At the HSE06 level, a vacancy on the Si site near the interface of SiO2 on the polar faces of 4H-polytype SiC, model 3 (distance 3.2 Å into the 4H-SiC layer from interface 1, 4H-SiC Si-face (0001) / SiO2, site with 4 bonds to C) (remark: one site in one model; this method missed its lab check) shows an A_iso(C-13) at the site of maximum spin density, q = -2 of 62.5 MHz.
According to HSE06, a Sr substitutional on Hf next to a Ta substitutional on Hf (SrHf–TaHf) in HfZrO4 (Pc, monoclinic) (chemically ordered alloy, most stable configuration at every charge state) (remark: the spin is unsure; the pair may not be bound; not checked against measurements) has a lowest eigenvalue of the elastic dipole tensor in charge state -3, with the Fermi level at the VBM (positive for lattice expansion) of 11.9 eV, an intermediate principal component of the defect elastic dipole in charge state -3, Fermi energy at the valence-band maximum, positive for a defect that expands the host of 20.0 eV and a largest elastic dipole eigenvalue at charge -3, Fermi energy at the valence-band maximum (positive if the lattice expands) of 32.6 eV.
According to HSE06, a Si dangling bond (backed by two N and one O) with the Si replaced by P, near the Si2N2O/Si(001) interface (at a depth of 3.4 Å in amorphous Si2N2O from interface 2) (remark: one site in one model) has a spin-only total magnetic moment of the supercell, charge state 0 of 0.00 μB, a shortest bond distance from the P atom, to a neighbouring O, charge state 0 of 1.657 Å and an IAO charge of the P atom, charge state 0 of 1.11 e.
At the HSE06 level, a Ga substitutional on Mg next to a Ti substitutional on Mg (GaMg–TiMg) in rock salt MgO (charge -1, spin 1, about C2v symmetry, nucleus: O with 5 Mg at 1.97 to 2.15 Å, 3.63 Å from the atom with the most spin, mean of 2 alike) shows a smallest-magnitude principal value of the ¹⁷O hyperfine tensor of -0.80 MHz, a ¹⁷O HFC principal value Aii (second largest in magnitude) of 0.94 MHz, a principal component of A(¹⁷O) with the largest absolute value of 1.62 MHz and an A_iso^core(¹⁷O) of 0.15 MHz.
According to rev-vdW-DF2//r²SCAN+rVV10, the reaction OH* + phenol → OPh* + H2O (surface group's replacement) on hydroxylated bixbyite In2O3(111) surface with a bridging OH density of 3.4 nm⁻² (slab model with a 1.78 nm² lateral cell) (remark: not checked against measurements; the product isn't quite the equation's) has an energy of the separated products relative to the separated reactants of -0.41 eV, an E(adsorbed products) − E(separated reactants), before desorption of -1.42 eV and a desorption energy of the gaseous product of 1.01 eV.
At the rev-vdW-DF2 level, SiH3 adsorbed on Ru/Si-terminated CsCl-type RuSi(110) precovered with 6.2 CO per nm² (slab area 0.97 × 10⁻¹⁴ cm² per cell) shows a shortest Si-Ru distance (adsorbate Si, surface Ru) of 2.41 Å, a shortest H-Ru distance (adsorbate H, surface Ru) of 1.79 Å and a longest Si-H bond length in the adsorbate of 1.66 Å.
At the r²SCAN+rVV10 level, a Pca2_1 ZrO2 (001) slab in vacuum (6 cation layers) (polar along c, F⁻ addition (positive face) paired with O-to-F exchange (negative face), 1 of each per cell, in-plane area 27 Å²) (remark: not checked against measurements; rough, as the bare film leaves this phase) shows a reaction energy per pair of surface charges added to the bare film, consuming HF and releasing H2O (negative = favorable) of -1.760 eV.
At the r2SCAN level, bulk InN (P63mc) in which sulfur occupies 6.25% of the nitrogen positions (impurity density 2.0×10²¹ cm⁻³) (periodic dopants in charge state q = 0, undoped lattice parameters from r2SCAN) (remark: not checked against measurements) shows a mean lattice strain Δa/a on cell relaxation of 1.242 %, a Δc/c upon cell relaxation of 1.606 %, a strain normal to the c axis if the cell were allowed to relax of 1.060 % and a (Δa/a)/N_dopant of 6.20 Å^3.
At the PBE0-D3(BJ)/SMD//B3LYP-D4 level, the oxidative attack of ClO⁻ on the Si–Si bond of the Si(SiH3)2F–SiH3 cluster model of Si in water (3 more waters included explicitly, 1 mol dm⁻³ etchant, oxidation proceeds stepwise) (remark: this method missed its lab check) shows a relative Gibbs energy of the pre-reactive complex (25 °C, separated reactants as zero) of 38.0 kJ/mol, a free energy of the adduct intermediate relative to the isolated reactants at 25 °C of 10.4 kJ/mol, a Gibbs energy of the second transition state relative to the separated reactants (Si-O forms, Si-Si breaks and O-Cl breaks, 25 °C) of 30.7 kJ/mol and a ΔG of the product complex vs. separated reactants (25 °C) of -457.3 kJ/mol.
At the r2SCAN level, B interstitial in a-W4N (relaxed from the largest voids, site-averaged) (remark: this method missed its lab check; a learned potential made the glass; single hops understate the barrier to diffusion) shows a minimum single-hop barrier of 1.01 eV and an E_sol(TS) of the lowest-barrier hop, ref. bulk B of 1.00 eV.
According to HSE06, a Si dangling bond (backed by two O and one Si) with added S near the interface of SiO2 on Si0.75Ge0.25(110) strained to Si (at a depth of 1.4 Å in amorphous SiO2 from interface 1) (remark: one site in one model; the site was built around H, so may be tight; a lower structure may be missing; the passivant also bonds to other atoms; not checked against measurements) has a binding energy Eb referenced to an isolated S atom, positive for a bound state, with the defect charge unchanged at +1 of 2.98 eV, a binding energy Eb referenced to an isolated S atom, positive for a bound state, with the defect charge unchanged at 0 of 3.19 eV, a binding energy Eb referenced to an isolated S atom, positive for a bound state, with the defect charge unchanged at -1 of 4.77 eV, an Eb vs. free S atom (EF = EV of Si0.75Ge0.25, positive when bound) of 3.19 eV, a S binding energy relative to the gas-phase atom (positive when bound, EF midway between the VBM and CBM of Si0.75Ge0.25) of 3.99 eV and an Eb vs. free S atom (EF = Ec of Si0.75Ge0.25, > 0 if bound) of 4.43 eV.
At the RPBE on r²SCAN+rVV10 geometries level, a shorted capacitor of polar (Pca21) HfO2 (111) between Ru(0001) electrodes (6 cation planes thick, hcp Ru strained to fit the film, abrupt single-domain model, polarization counted from cubic fluorite, with 1/2 O removed for each outermost cation at its top interface, polarized away from the top interface) (remark: not checked against measurements; includes any change in the interface's reconstruction) shows a ΔE vs. stoichiometric interface (ref. O2, 0 K, no correction) of 3.33 eV per O removed.